When a Si atom (in C3H7Si; bonded to C, and to 4 Mo of the surface) of reacted Si(nPr)Cl3 (split into C3H7Si (on Mo) and 3 × Cl (on Mo)) on bare Mo(110) (coverage 0.89 per nm²) is calculated with PBEsol ΔSCF on r²SCAN+rVV10 geometries (remark: its lab check passed, but had no case like this; other products may be lower), the core-level Si 2p3/2 binding energy (from the Fermi level, calibrated to one measured line) is 98.78 eV. When C solutes at the symmetric Σ7 (21-30)[0001] tilt boundary in hcp Ru (interstitial, 3.28 solute atoms per nm²) is calculated with LAK + Landauer transport (remark: the same calculation in r2SCAN missed its lab check on pure metals' clean boundaries; may not be converged), the specific resistance added to the clean boundary's is 0.107 fΩ m², the specific resistance is 0.686 fΩ m², the mean electron reflection probability is 50.1 % and the Landauer conductance per area is 0.7310 ×10¹⁵ S/m². We ran r²SCAN+rVV10//rev-vdW-DF2 on the surface dissociation step AlH(CH3)Cl* + * → Al(CH3)Cl* + H* on Al/Ni-terminated NiAl(110) (remark: this method puts whole depositions too far uphill) and found that its reaction energy (each species adsorbed separately) is -0.12 eV. We ran ωB97M-V//ωB97X-D3(BJ) on F atom loss from gas-phase SiHFI2⁻ to give SiHI2⁻ (remark: not checked against measurements) and found that its dissociation energy at 0 K is 4.60 eV. When the reaction [C4H7O]* + Mo(cht)(CO)3 → [C4H7O]Mo(cht)(CO)2* + CO (Mo(cht)(CO)3 = tricarbonyl(cycloheptatriene)molybdenum) at a full inhibitor layer of butanal (bound by butanal → C4H7O* + ½ H2; 5.6 per nm²), less one molecule per cell, on bare TiN(100) (1.78 nm² cell) is calculated with rev-vdW-DF2//r²SCAN+rVV10 (remark: not checked against measurements; a spectator ligand has slipped on or left its metal; from a constrained structure, not a true saddle), the transition-state energy (relative to the separated reactants) is 1.65 eV. When an O atom (bonded to 2 Ga and 1 Zn; 2.63 Å from the defect) at an O vacancy holding one H (charge -1; as H on metal; the missing O was bonded to 2 Ga and 1 Zn; nearest metals Ga at 1.8 Å, Ga at 1.9 Å, Zn at 2.4 Å, Zn at 3.1 Å and Zn at 3.3 Å) in low-density amorphous InGaZnO4 (5.24 g/cm³) is calculated with DFT (r2SCAN) (remark: not checked against measurements; a learned potential made the glass; metals trap two of the electrons, and in HSE06 such forms are almost never as stable as charge +1; without the cell's charged background, about 0.2 eV higher per unit of positive charge; with the core hole its sign may differ), the initial-state O 1s binding-energy shift (relative to its element's mean in the defect-free film) is 0.36 eV and the initial-state O 1s binding-energy shift (relative to the same atom without the defect) is 0.47 eV. When an As-for-Si substitution in beta-Si3N4 (charge +1, no free-carrier scattering, 1e20 defects/cm³, averaged over directions) is calculated with PBEsol (partly with r²SCAN force constants) + T-matrix and Boltzmann transport (remark: the same calculation in r2SCAN missed its lab check on dopants that give free carriers; the defect's scattering is probably a little low; this method makes the pure crystal's conductivity far too high), the lattice thermal conductivity at 300 K (free paths limited by boundaries to 20 nm) is 18.3 W/(m K), the lattice thermal conductivity at 300 K (free paths limited by boundaries to 100 nm) is 36.9 W/(m K) and the lattice thermal conductivity at 300 K (free paths limited by boundaries to 1000 nm) is 65.5 W/(m K). We ran DFT (r2SCAN) on an O atom (bonded to 2 In, 1 Ga and 1 Zn; 2.83 Å from the defect) at an O vacancy (charge 0; the missing O was bonded to 1 In, 1 Ga and 1 Zn; nearest metals Ga at 1.4 Å, In at 1.8 Å, Zn at 2.4 Å, Zn at 3.2 Å and Zn at 3.3 Å) in amorphous In-Ga-Zn-O (In:Ga:Zn = 1:1:2) (remark: not checked against measurements; a learned potential made the glass; with the core hole its sign may differ) and found that its initial-state O 1s binding-energy shift (relative to its element's mean in the defect-free film) is 0.16 eV and its initial-state O 1s binding-energy shift (relative to the same atom without the defect) is -0.10 eV. We ran RPBE//r²SCAN+rVV10 on the reaction H* → H(g) (desorption of a radical) at a surface Si atom on H-covered 3C-SiC(001)-2×1 (1.52 nm² cell) (remark: not checked against measurements) and found that its desorption energy is 3.54 eV. When the surface dissociation step CNH* + * → CN* + H* on Hf/N-terminated HfN(100) is calculated with harmonic transition-state theory on rev-vdW-DF2 (remark: this method missed its lab check on barriers; the program warned about an electronic state), the log10 of the forward rate constant in s⁻¹ (200 °C) is 5.8, the log10 of the forward rate constant in s⁻¹ (300 °C) is 7.2, the log10 of the forward rate constant in s⁻¹ (400 °C) is 8.1 and the log10 of the backward rate constant in s⁻¹ (300 °C, per site at unit coverages) is -2.0. We ran scalar-relativistic ωB97M-V on an isolated system of one neutral calcium atom and one neutral lutetium atom (lowest electronic state found, relative to the separate atoms) (remark: not checked against measurements) and found that its interaction energy (1.3 Å apart) is 43.06 eV, its interaction energy (1.4 Å apart) is 29.92 eV, its interaction energy (1.5 Å apart) is 21.04 eV, its interaction energy (1.6 Å apart) is 14.99 eV, its interaction energy (1.8 Å apart) is 7.791 eV and its interaction energy (2 Å apart) is 4.297 eV. When the gas-phase dissociative electron attachment e⁻ + AlCl2(OH2) → AlCl2⁻ + H2O is calculated with r²SCAN-D4//ωB97X-D3(BJ) (remark: not checked against measurements), the thermochemical threshold energy at 0 K is -1.23 eV. When the reaction Hf(NEtMe)4 → C12H31HfN4* + H* (by C-H scission, on the surface's metal atoms; Hf(NEtMe)4 = tetrakis(ethylmethylamido)hafnium) on W(110) with a (2×1) overlayer of 0.5 ML O in threefold hollow sites (1.13 nm² cell) is calculated with r²SCAN+rVV10 (remark: this method missed its lab check on barriers; crowded by its periodic images), the activation barrier (from the adsorbed state) is 0.48 eV and the transition-state energy (relative to the separated reactants) is -2.25 eV. We ran DFT (r2SCAN) on layered hexagonal (held flat) GaN with Sc on 25% of the cation sites (clamped to the wurtzite phase's (0001) plane at -1% biaxial strain, one quasi-random Ga36Sc12N48 cell) (remark: not checked against measurements) and found that its energy relative to the wurtzite film is 440.7 meV per formula unit. When HfO2:In (12.5 cat%) in the monoclinic P21/c phase with compensating V_O on 3.12% of sites (stress-free, one quasi-random Hf28In4O62 cell) is calculated with r²SCAN+rVV10, the mean Born effective charge of In is 3.52 e, the mean Born effective charge of Hf is 5.07 e and the mean Born effective charge of O is -2.52 e. We ran HSE06 on r²SCAN+rVV10 geometries on substitutional La_Hf defect at the (100) 180° domain wall of Pca2_1 HfO2 (with the tetragonal pattern reversed and the polar layers in register, charge -1, defect at (0, 0, 0) of the non-polar parent's cell, one defect per 51 Å² of wall, wall moving with oxygen crossing the cation plane) (remark: not checked against measurements) and found that its barrier for the same area of wall without the defect is 0.097 eV. When a metal with a share of the trapped electrons at interstitial H (charge -1; with two electrons trapped on metals) in amorphous Ga-Zn oxide (Ga:Zn = 1:1) is calculated with LAK ΔSCF on r²SCAN geometries (remark: not checked against measurements; a learned potential made the glass; without the cell's charged background, about 0.2 eV higher per unit of positive charge; some sites may ionize in a larger cell; most sites include a lasting rearrangement of the glass; most sites are probably less stable than at charge +1), the core-level Ga 2p binding-energy shift (relative to its element's mean in the defect-free film, mean over 6 sites where that is Ga) is -0.43 eV, the core-level Ga 2p binding-energy shift (relative to its element's mean in the defect-free film, lowest of 6 sites where that is Ga) is -0.96 eV, the core-level Ga 2p binding-energy shift (relative to its element's mean in the defect-free film, highest of 6 sites where that is Ga) is -0.13 eV, the core-level Zn 2p binding-energy shift (relative to its element's mean in the defect-free film, mean over 10 sites where that is Zn) is -0.24 eV, the core-level Zn 2p binding-energy shift (relative to its element's mean in the defect-free film, lowest of 10 sites where that is Zn) is -0.80 eV and the core-level Zn 2p binding-energy shift (relative to its element's mean in the defect-free film, highest of 10 sites where that is Zn) is 0.34 eV. We ran DFT (r2SCAN) on wurtzite AlN co-doped with Li (16.7% of cation sites) and P (16.7% of cation sites) (stress-free, one quasi-random Al32Li8P8N48 cell) (remark: the same calculation in r2SCAN+rVV10 missed its lab check) and found that its optical permittivity perpendicular to c is 4.47 and its optical permittivity along c is 4.66. We ran B2GP-PLYP-D3(BJ)//ωB97X-D3(BJ) on the gas-phase dissociative electron attachment e⁻ + InHEt → InH⁻ + C2H5 (remark: not checked against measurements) and found that its thermochemical threshold energy at 0 K is 0.63 eV. We ran LC-ωPBE-D3(BJ)/SMD//B3LYP-D4 with no outer waters and a literature proton hydration energy on the aqueous-phase reaction SbCl(OH)2 + H2O → SbCl(OH)3⁻ + H⁺ (remark: the same calculation in ωB97M-V/SMD missed its lab check; the method's mean absolute error on like measurements is 4.1 log units) and found that its pKa at 25 °C is 7.4. When the aqueous cleavage of the Si-O bond of SiH2(SiH3)-OH (a cluster model of silicon) by H3PO4 (3 further explicit waters, etchant at 1 mol/L, associative path) is calculated with LC-ωPBE-D3(BJ)/SMD//B3LYP-D4 (remark: this method missed its lab check), the Gibbs energy of the reactant complex relative to the separated reactants (25 °C) is 18.2 kJ/mol, the Gibbs energy of the first transition state relative to the separated reactants (Si-O forms and H transfer, 25 °C) is 49.5 kJ/mol and the Gibbs energy of the product complex relative to the separated reactants (25 °C) is 6.4 kJ/mol. When an isolated slab with 8 metal-atom layers built from bulk antipolar Pbca ZrO2 in the (011) orientation (indexed on a 10.1 × 5.3 × 5.1 Å cell, with 3 H2O taken up on each face per 74 Å² cell) is calculated with one-shot HSE06 on r²SCAN+rVV10 orbitals and geometries (remark: not checked against measurements; sensitive to the arrangement of H; the k-mesh can miss a band edge), the ionisation energy (face with the higher vacuum level) is 7.43 eV, the ionisation energy (face with the lower vacuum level) is 7.40 eV, the electron affinity (face with the higher vacuum level) is 1.92 eV, the electron affinity (face with the lower vacuum level) is 1.89 eV and the theoretical band gap (counting any surface states) is 5.51 eV. We ran harmonic transition-state theory on rev-vdW-DF2 on cleavage of chlorine from surface-bound SiBrCl2, with SiBrCl and Cl both staying adsorbed, on NbSi2(10-12) terminated by silicon (remark: this method missed its lab check on barriers) and found that its log10 of the forward rate constant in s⁻¹ (200 °C) is 10.2, its log10 of the forward rate constant in s⁻¹ (300 °C) is 10.6, its log10 of the forward rate constant in s⁻¹ (400 °C) is 10.9 and its log10 of the backward rate constant in s⁻¹ (300 °C, per site at unit coverages) is 7.9. When the gas-phase dissociation Si(nPr)F3⁻ → Si(nPr)F2 + F⁻ is calculated with ωB97M-V//ωB97X-D3(BJ) (remark: not checked against measurements; the ion is at best metastable; a dipole-bound anion wouldn't show in this basis), the dissociation energy at 0 K is 2.83 eV. We ran scalar-relativistic r²SCAN on an isolated system of one neutral manganese atom and one neutral platinum atom (lowest electronic state found, relative to the separate atoms) (remark: not checked against measurements) and found that its interaction energy (0.7 Å apart) is 725.5 eV, its interaction energy (0.8 Å apart) is 411.5 eV and its interaction energy (0.9 Å apart) is 241.6 eV. We ran r²SCAN-D4//ωB97X-D3(BJ) on dissociative attachment (e + As(NH2) → NH2⁻ + As, gas phase) (remark: not checked against measurements; a ground state's spin is unsure) and found that its thermochemical threshold energy at 0 K is 2.07 eV. We ran HSE06 ΔSCF on r²SCAN+rVV10 geometries on a C atom (in C9H24HfN3; bonded to 3 H and N; one of 3 alike) of the adsorbed product of the step O-H* + Hf(NEtMe)4 → O-Hf(NEtMe)3* + HNEtMe on hydroxylated (-111) surface of monoclinic HfO2 with 2.3 terminal and 2.3 bridging OH groups per nm² (coverage 0.76 per nm²) (remark: its lab check passed, but had no case like this; the product may have lower forms) and found that its core-level C 1s binding energy (from the vacuum level of the adsorbate-free surface, calibrated to one measured line) is 290.71 eV. When I–H bond scission in adsorbed HI on Rh(111) with an I precoverage of 6.0 × 10^14 cm⁻² (1.01 nm² cell) is calculated with harmonic transition-state theory on r²SCAN+rVV10//rev-vdW-DF2 (remark: the same calculation in rev-vdW-DF2 missed its lab check on clean surfaces' barriers; the saddle is mainly another motion than the bond's breaking; the slab's lower magnetic state isn't used), the log10 of the forward rate constant in s⁻¹ (200 °C) is 11.3, the log10 of the forward rate constant in s⁻¹ (300 °C) is 11.7, the log10 of the forward rate constant in s⁻¹ (400 °C) is 11.9 and the log10 of the backward rate constant in s⁻¹ (300 °C, per site at unit coverages) is 3.3. When the reaction CH3C(O)CHCCHC* + O* → CH2C(O)CHCCHC* + OH* on Ir(111) is calculated with r²SCAN+rVV10//rev-vdW-DF2 (remark: the same calculation in rev-vdW-DF2 missed its lab check; the barrier may be too low, as DFT didn't follow the whole path), the activation barrier from the separately adsorbed reactants is 1.06 eV. We ran ωB97M-V/SMD//B3LYP-D4 on the aqueous cleavage of the Si-O bond of SiF3-OSiH3 (a cluster model of SiO2) by H2F3⁻ (3 further explicit waters, etchant at 1 mol/L, an alternative to the lowest path found, associative path) (remark: this method missed its lab check) and found that its Gibbs energy barrier at 25 °C (largest rise from the reactants or any minimum reached first) is 25.0 kJ/mol. When a Ga atom (bonded to 5 O; 3.00 Å from the defect) at interstitial H (charge -1; as a hydroxyl; nearest metals Ga at 2.5 Å, Ga at 2.5 Å, Ga at 2.8 Å, Ga at 3.0 Å and Ga at 3.0 Å) in Ga2O3 with an amorphous structure is calculated with LAK on r²SCAN geometries (remark: such values missed their lab check; a learned potential made the glass; metals trap two of the electrons, and in HSE06 such forms are almost never as stable as charge +1; includes a lasting rearrangement of the glass), the quadrupole coupling C_Q of ⁷¹Ga is 12.8 MHz. When Pt5AgP (P4/mmm) (r2SCAN structure) is calculated with HSE06 + Boltzmann transport with a constant mean free path (remark: the same calculation in r2SCAN missed its lab check; the lattice has imaginary phonons at 295 K in one or more functionals; the mean Hall coefficient's sign depends on the scattering that is assumed), the ordinary weak-field Hall coefficient at 295 K (negative if electron-like) (field along a) is 0.977 ×10⁻¹⁰ m³/C, the ordinary weak-field Hall coefficient at 295 K (negative if electron-like) (field along c) is 0.460 ×10⁻¹⁰ m³/C and the ordinary weak-field Hall coefficient at 295 K (negative if electron-like) (averaged over directions) is 0.804 ×10⁻¹⁰ m³/C.